Computed values

Q: What does B3LYP-D4/C-PCM with 12 explicit outer waters give for the water-solvated [Hf(C$_6$H$_4$O$_2$)(OH)$_2$(H$_2$O)$_2$] complex (octahedral, singlet, ligand bound by 2 phenolic O; ligand, in any protonation state: catecholate)?
A: The mean bond length from Hf to the ligand's phenolic O is 2.111 Å, the average Hf–O distance to the hydroxo ligands is 2.038 Å, the average Hf–O$_w$ bond distance is 2.234 Å, the number of H-bonds donated by the solute to the outer waters is 4 and the number of solute–outer water hydrogen bonds with the solute as acceptor is 6.